{"formula": "MgCp2 adsorbed on bare Rh(111)", "case": "intact molecule, surface coverage 1.01 nm^-2", "xc": "r²SCAN+rVV10", "remark": "this method missed its lab check; partly dissociated, with a bond stretched by over 18%; at best metastable, as a reacted form is lower in r2SCAN+rVV10", "E_ads (negative for stable adsorption) [eV]": -2.68}
{"formula": "amorphous InGaZnO4 of low density (5.24 g/cm³)", "case": "O atom (bonded to 1 In, 1 Ga and 1 Zn; 3.27 Å from the defect) at interstitial H (charge +1; as a hydroxyl; nearest metals Ga at 2.4 Å, Zn at 2.7 Å, Zn at 2.9 Å, Zn at 2.9 Å and Ga at 3.1 Å)", "xc": "r2SCAN", "remark": "such values missed their lab check; a learned potential made the glass", "electric quadrupole coupling constant C_Q of the O-17 nucleus [MHz]": 5.05, "EFG tensor asymmetry": 0.49}
{"formula": "N2 adsorbed on Si-terminated TiSi2(111) (Strukturbericht C54)", "xc": "detailed balance with unit sticking on r²SCAN+rVV10//rev-vdW-DF2", "remark": "the same calculation in rev-vdW-DF2 missed its lab check on binding energies", "log₁₀ of the desorption rate coefficient in s⁻¹ at 200 °C": 12.4, "log₁₀ of the desorption rate coefficient in s⁻¹ at 300 °C": 12.8, "log₁₀ of the desorption rate coefficient in s⁻¹ at 400 °C": 13.2}
{"formula": "gas-phase reaction MgCp(SMe) → MgCp + SMe", "xc": "CCSD(T)//PBE0-D3(BJ)", "remark": "not checked against measurements", "bond dissociation enthalpy at 298 K [kJ/mol]": 315.6}